We ran HSE06 on r2SCAN geometries on a Ga atom (bonded to 5 O; 3.93 Å from the defect) at an O vacancy holding two H (charge 0; as two H on metals; the missing O was bonded to 1 In and 2 Ga; nearest metals Ga at 1.6 Å, Ga at 2.1 Å, In at 2.4 Å, Ga at 3.2 Å and Ga at 3.6 Å) in amorphous ternary oxide containing indium and gallium in a mole ratio of 1 to 5 (remark: such values missed their lab check; a learned potential made the glass) and found that its nuclear quadrupole coupling constant C_Q of ⁷¹Ga is 8.8 MHz.